First-principles data

Q: What does DFT (r2SCAN) give for Y-doped tetragonal HfO2 (P42/nmc, 12.5% cation substitution, 3.12% of O sites vacant for charge compensation) with dopants sequentially filling adjacent cation planes perpendicular to the b axis of the polar phase (stress-free, Hf28Y4O62 cell) (remark: not checked against measurements; the tetragonal cell is distorted, and is tetragonal only on average)?
A: The mean optical dielectric constant is 4.60.

Q: What does ωB97M-V/C-PCM//B3LYP-D4 give for oxidation by aqueous ClO⁻ of the Ge–Ge bond in germanium modeled as a Ge(GeH3)2(OH)–GeH3 cluster (3 further explicit waters, etchant at 1 mol/L, an alternative to the lowest path found, multistep oxidation) (remark: this method missed its lab check; rough, as a constrained structure stands in for a saddle; only the oxidant's O transfer was searched, and its Cl transfer may be much faster; ωB97M-V's barriers for Ge and SiGe are far above those from measured etch rates)?
A: The activation free energy at 25 °C (largest rise from the reactants or any earlier minimum) is 84.0 kJ mol⁻¹.

Q: What does ωB97M-V/SMD//B3LYP-D4 with no outer waters give for the aqueous conversion of [Ni(H2PO4)3(H2O)3]⁻ (octahedral, triplet, ligand bound by 3 phosphoryl O, protonated at phosphoryl O ×6) to [Ni(H2PO4)3(H2O)2]⁻ (octahedral, triplet, ligand bound by 4 phosphoryl O, protonated at phosphoryl O ×6) (balanced by liquid water; ligand, in any protonation state: phosphate) (remark: not checked against measurements)?
A: The standard-state Gibbs free energy change (25 °C) is 15.9 kJ mol⁻¹.

Task: estimate the DFT (r2SCAN) result for a fluorine–vacancy defect pair (F_i–Vac_Si) in 4H-SiC (4H polytype, charge -2, Cs symmetry, atom: the defect's F, with 1 C as neighbours).
Answer: highest local vibrational mode (LVM) frequency with only this atom allowed to move 656 cm⁻¹, middle principal Einstein frequency of the atom with the rest of the lattice held fixed 245 cm⁻¹ and single-atom vibrational frequency in the softest direction with all other atoms frozen 200 cm⁻¹

Task: estimate the rev-vdW-DF2 result for the dissociation of adsorbed CH3C into adsorbed CH2C and H on Ir(100) (remark: this method missed its lab check).
Answer: activation energy from the adsorbed reactant 0.80 eV

Q: What does DFT (r2SCAN) give for F-43m GaP containing 3.9×10²⁰ cm⁻³ of Mg_Ga defects (1.56% of Ga sites) (periodic array of neutral dopants, at the undoped r2SCAN lattice, no spin-orbit coupling) (remark: not checked against measurements)?
A: The v_doped/v_undoped (band velocity at the Fermi surface, supercell folding corrected) is 0.95, the spectral weight retained by the unfolded band at EF is 93 %, the Mg contribution to the band at the Fermi level is 0.5 % and the replaced-atom character of the undoped band at the Fermi surface is 0.4 %.

Task: estimate the PBEsol on HSE06 geometries result for manganese substituting for titanium (Mn_Ti) in rutile (TiO2) (charge 0, spin 3/2, about D2h symmetry, nucleus: Ti with 6 O at 1.92 to 2.00 Å, 3.56 Å from the atom with the most spin, mean of 4 alike) (remark: hardly checked against measurements for such a metal).
Answer: ⁴⁷Ti isotropic hyperfine coupling constant -0.51 MHz and axial component of the ⁴⁷Ti hyperfine tensor, (A∥ − a_iso)/2 -0.14 MHz

Task: estimate the hybrid DFT (HSE06) result for lanthanum substituting for bismuth (La_Bi) in paraguanajuatite (Bi2Se3) (with the pure elements as reservoirs) (remark: a hybrid suits this metal reservoir poorly; not checked against measurements).
Answer: energy of defect formation with the Fermi level at the gap centre -4.34 eV, energetically most favorable charge state, Fermi level halfway between VBM and CBM 0.00 e and defect formation energy at the valence band maximum (q = 0) -4.34 eV

Q: What does HSE06 on r²SCAN geometries give for a Zn atom (neighbours O at 1.90, 1.98 and 2.03 Å; H at 1.67 Å; nearest metal Ga at 2.98 Å; 1.67 Å from the defect) at an O vacancy holding one H (charge 0; as H on metal; the missing O was bonded to 1 Ga and 3 Zn; nearest metals Zn at 1.8 Å, Zn at 1.9 Å, Ga at 1.9 Å, Ga at 2.9 Å and Zn at 3.0 Å) in amorphous Ga-Zn mixed oxide with a molar Ga-to-Zn ratio of 1:1 (remark: a learned potential made the glass; it may ionize in a larger cell; this form is never the stable one in HSE06)?
A: The s-orbital spin population in the atom's PAW sphere is 0.002 electrons, the p contribution to the atom's net spin in its projector augmented-wave (PAW) sphere is 0.008 electrons and the d component of the site-projected spin magnetisation (PAW sphere) is 0.010 electrons.

Task: estimate the hybrid DFT (HSE06) result for Pt on Si's site next to interstitial Li in diamond cubic Si (Fd-3m) (net spin 0 μB at charge +1 and 1 μB at charge 0) (remark: the spin is unsure; from an extrapolated curve; such barriers missed their lab check, and real ones can be far lower).
Answer: height of the crossing point above the initial-state minimum in the configuration coordinate diagram, electron capture at q = +1 0.81 eV

Q: What does HSE06 on r²SCAN geometries give for an O atom (bonded to 2 In and 2 Zn; 3.24 Å from the defect) at an O vacancy holding one H (charge -1; as H on metal; the missing O was bonded to 4 Zn; nearest metals Zn at 1.7 Å, Zn at 1.7 Å, Zn at 1.9 Å, Zn at 2.3 Å and Zn at 3.2 Å) in amorphous In-Zn oxide (In:Zn = 1:2) (remark: such values missed their lab check; a learned potential made the glass; it may ionize in a larger cell; metals trap two of the electrons, and in HSE06 such forms are almost never as stable as charge +1)?
A: The electric quadrupole coupling constant C_Q of the O-17 nucleus is 3.36 MHz.

Task: estimate the RPBE//rev-vdW-DF2 result for CH3N(CH3)CH2CH2 adsorbed on Al-terminated Ni2Al3(10-11) (remark: the same calculation in rev-vdW-DF2 missed its lab check).
Answer: energy of formation from CH4(g), NH3(g) and H2(g) 3.56 eV

Q: What does DFT (r2SCAN) give for the recoil ejection of SiH from the surface of Si0.5Ge0.5(100)-(2×1), with one H on each dimer atom, then modified (added O: 1.6 per nm²) (kick along the outward normal to the group SiH as a whole, which has 2 Si-Ge and 1 Si-O bonds to the surface and whose Si lies 1.36 Å below the highest atom, 1.22 nm² cell at 0 K) (remark: not checked against measurements)?
A: The E_removal (neutral SiH to infinite separation, unrelaxed) is 8.14 eV.

Q: What does r²SCAN+rVV10 give for the band of the O-H stretch of weakly hydrogen-bonded OH bonded to two Zn (one mode per cell) at the reacting site after the step O-H* + SiH3(NiPr2) → O-SiH3* + HNiPr2 on a-InGaZnO4 surface at a coverage of 6.9 OH/nm² (1.2 nm² cell) (remark: such values missed their lab check in r2SCAN+rVV10; one small patch, and a learned potential made the glass; the product may have lower forms)?
A: The harmonic wavenumber is 3692 cm⁻¹ and the vibrational wavenumber in the harmonic approximation with hydrogen exchanged for deuterium is 2688 cm⁻¹.

Q: What does DFT (r2SCAN) give for AlSb (F-43m) with Ge on 1.56% of the Al sites (2.7×10²⁰ cm⁻³) (periodic array of neutral dopants, at the undoped r2SCAN+rVV10 lattice, no spin-orbit coupling) (remark: not checked against measurements)?
A: The ΔEV on doping (host-core aligned) is -0.008 eV, the VBM spectral weight is 100 %, the percentage contribution of germanium to the valence band maximum (VBM) is 0.3 %, the change in CBM energy due to doping, with the host atom cores as reference is 0.009 eV, the retained spectral weight at the conduction band minimum (CBM) is 93 % and the Ge contribution to the conduction band minimum is 2.0 %.

Task: estimate the DFT (r2SCAN) result for a Zn atom (bonded to 4 O; 3.33 Å from the defect) at an O vacancy holding two H (charge +2; as one H on metal and a hydroxyl; the missing O was bonded to 2 Ga and 1 Zn; nearest metals Ga at 1.7 Å, Zn at 2.0 Å, Ga at 2.9 Å, Zn at 3.0 Å and Ga at 3.3 Å) in amorphous Ga-Zn mixed oxide with a molar Ga-to-Zn ratio of 1:5 (remark: not checked against measurements; a learned potential made the glass; without the cell's charged background, about 0.2 eV higher per unit of positive charge; with the core hole its sign may differ).
Answer: initial-state Zn 1s binding energy relative to the average for zinc in the defect-free film 0.18 eV and initial-state zinc 1s core-electron binding energy minus that of the same atom without the defect 0.05 eV